formula; symmetry; system; theory; remark; result
hexagonal VN; P63/mmc; neutral vanadium-site vacancy (site 2 of 2), supercell of 32 atoms; LDA; doubtful; "net spin moment of the cell 0.004 μB; largest spin moment on one atom 0.001 μB"
orthorhombic CdSn5O6; Pmm2; antimony replacing tin (site 2 of 3), substitution level 1/10; PBE+D3; -; density of states within about 0.4 eV of the Fermi level 0.142 states/eV per atom
Ga5PAs4; R3m; (11-20) surface, 7.9 Å film; PET-OMAD-S+D3(BJ) (machine-learned potential); -; surface energy 0.96 J/m2
orthorhombic TiTaAl4; Amm2; (010) surface, 7.9 Å thick; PBEsol; -; density of states within about 0.2 eV of the Fermi level 0.522 states/eV per atom